Computed values

harmonic transition-state theory on rev-vdW-DF2 run on formation of 2 NH2* from N2H4* on Rh(211) at a precoverage of 9.4 NH nm⁻², 1.07 nm² surface supercell (remark: this method missed its lab check on clean surfaces' barriers; the barrier may be too high, as the path starts above the reactants' lowest state; the layer rearranges into a higher form than its reference, and a lower one may exist) finished: log10 of the forward rate constant in s⁻¹ (200 °C) = 4.2, log10 of the forward rate constant in s⁻¹ (300 °C) = 5.7, log10 of the forward rate constant in s⁻¹ (400 °C) = 6.7, log10 of the backward rate constant in s⁻¹ (300 °C, per site at unit coverages) = -6.1
harmonic transition-state theory on rev-vdW-DF2 run on dissociation of SiH3CH3* into SiH2CH3* and H* on the Si-terminated NbSi2(10-12) surface precovered with 13.7 Si atoms/nm², 1.53 nm² surface supercell (remark: this method missed its lab check on clean surfaces' barriers; the layer has a lower arrangement that the search missed) finished: log10 of the forward rate constant in s⁻¹ (200 °C) = 5.1, log10 of the forward rate constant in s⁻¹ (300 °C) = 6.2, log10 of the forward rate constant in s⁻¹ (400 °C) = 7.0, log10 of the backward rate constant in s⁻¹ (300 °C, per site at unit coverages) = 0.1, log10 of the reaction probability per collision from the gas (300 °C) = -5.5
harmonic transition-state theory on r²SCAN+rVV10//rev-vdW-DF2 run on elementary step Ti(CH3)Cl3* + AlCl3* → Ti(CH3)Cl2* + AlCl4* on Al-terminated Al3Ti(110) (remark: the same calculation in rev-vdW-DF2 missed its lab check on barriers; further bonds break past the saddle) finished: log10 of the forward rate constant in s⁻¹ (200 °C, per site at unit coverages) = 3.1, log10 of the forward rate constant in s⁻¹ (300 °C, per site at unit coverages) = 4.8, log10 of the forward rate constant in s⁻¹ (400 °C, per site at unit coverages) = 6.0
harmonic transition-state theory on RPBE//rev-vdW-DF2 run on Al(CH3CH(CH2)CH3)2Cl* → Al(CH3CH(CH2)CH3)2* + Cl* on the Al-terminated NiAl(100) surface finished: log10 of the forward rate constant in s⁻¹ (200 °C) = 11.4, log10 of the forward rate constant in s⁻¹ (300 °C) = 11.7, log10 of the forward rate constant in s⁻¹ (400 °C) = 11.9, log10 of the backward rate constant in s⁻¹ (300 °C, per site at unit coverages) = 8.7, log10 of the reaction probability per collision from the gas (300 °C) = -0.6